DFT results

Compound	Method	Remark	Defect formation energy [eV]
fourfold vacancy beside two Sc in HfO2 at Δμ(O) = −3 eV	r2SCAN (Freysoldt)	Fermi level 2 eV below the conduction edge	2.54